| formula | symmetry | method | electronic density of states near the Fermi level (within about 0.2 eV) [states/eV per atom] |
|---|---|---|---|
| Ba3Ca | P4/mmm | hybrid DFT (HSE06) | 1.168 |